Computed values

O substituting for P in La8As3P3N in R-3m (1 in 6) was studied in r²SCAN, where its lattice constant a equals 8.466 Å, its unit-cell edge length c equals 20.84 Å, its ⟨d⟩ from the doped site to its 6 NNs equals 2.960 Å and its relative change in volume per atom equals -1.942 %.
Bi at the Se position (site 1 of 2) in monoclinic Cu3PSSe3 in No. 8 (on 1 of 12 sublattice sites) was studied in r²SCAN, where its lattice constant a equals 7.716 Å, its lattice parameter b equals 7.679 Å, its unit-cell edge length c equals 6.583 Å, its ⟨d⟩ from the doped site to its 4 NNs equals 2.629 Å and its relative change in volume per atom equals 1.948 %.
Within PBEsol, Ag substituting for Ni in TbNiBC in P4/nmm (1 in 8) is found to have a lattice constant a of 3.529 Å, a unit-cell edge length c of 7.557 Å, a ⟨d⟩ from the doped site to its 4 NNs of 2.250 Å and a relative change in volume per atom of 2.321 %.
Within r²SCAN, tetragonal InPt4Sr2Zn3 in No. 115 is found to have a lattice constant a of 4.301 Å and a unit-cell edge length c of 10.92 Å.
Sn at the As position (site 1 of 4) in trigonal ordered In2.5Al0.5NAs2 in No. 156 (on 1 of 12 sublattice sites) was studied in r²SCAN, where its lattice constant a equals 3.995 Å, its unit-cell edge length c equals 20.04 Å, its ⟨d⟩ from the doped site to its 4 NNs equals 2.725 Å and its relative change in volume per atom equals 1.076 %.
Na at the Sr position (14-fold site) in tetragonal Bi2O2Sr5 in No. 123 (on 1 of 20 sublattice sites) was studied in r²SCAN, where its lattice constant a equals 5.084 Å, its unit-cell edge length c equals 9.977 Å, its ⟨d⟩ from the doped site to its 2 NNs equals 2.364 Å and its relative change in volume per atom equals -1.083 %.
Within r²SCAN, rhombohedral Br6MnNa2Pb in No. 146 is found to have a lattice constant a of 7.293 Å and a unit-cell edge length c of 19.72 Å.
monoclinic IrMg2Zn2 in No. 15 was studied in r²SCAN, where its lattice constant a equals 9.695 Å, its lattice parameter b equals 4.847 Å, its unit-cell edge length c equals 7.049 Å, its mass per unit volume equals 7.952 g/cm^3, its ⟨dNN⟩ equals 2.648 Å and its conventional unit-cell parameter β equals 110.4 °.
tetragonal CoFe5 in No. 123 was studied in PBEsol, where its lattice constant a equals 2.796 Å and its unit-cell edge length c equals 8.440 Å.
Within r²SCAN, Cd at the Hg position in monoclinic Cu2HgSeSiTe3 in No. 8 (on 1 of 4 sublattice sites) is found to have a lattice constant a of 8.551 Å, a lattice parameter b of 8.581 Å, a unit-cell edge length c of 7.160 Å, a ⟨d⟩ from the doped site to its 4 NNs of 2.802 Å and a relative change in volume per atom of -0.066 %.
Within PBEsol, Co at the Fe position in tetragonal FeHf2In in No. 123 (dopant: Co, 25%) is found to have a lattice constant a of 3.021 Å, a unit-cell edge length c of 7.923 Å, a ⟨d⟩ from the doped site to its 8 NNs of 2.679 Å and a relative change in volume per atom of 0.176 %.
A (100) surface slab of SbSc5Se5 (around 12 Å in thickness, indices relative to the ordered structure's axes) was studied in PBEsol, where its lattice constant a equals 5.475 Å, its lattice parameter b equals 7.688 Å, its ⟨dNN⟩ equals 2.631 Å and its vertical distance between the top and bottom atoms equals 9.925 Å.
Within r²SCAN, Ir3PtGe4 in Pm is found to have a lattice constant a of 5.574 Å, a lattice parameter b of 3.594 Å and a unit-cell edge length c of 6.296 Å.
trigonal Ba2Ge3Mg6 in No. 157 was studied in r²SCAN, where its lattice constant a equals 8.504 Å and its unit-cell edge length c equals 4.629 Å.
Within PBEsol, tetragonal Al3Co4Ni2Ti3 in No. 99 is found to have a lattice constant a of 2.870 Å and a unit-cell edge length c of 17.67 Å.
Within PBEsol, Al substituting for Ni in MnFeCoNi in I-4m2 (12.5% Al) is found to have a lattice constant a of 3.469 Å, a unit-cell edge length c of 6.966 Å, a ⟨d⟩ from the doped site to its 12 NNs of 2.495 Å and a relative change in volume per atom of 1.160 %.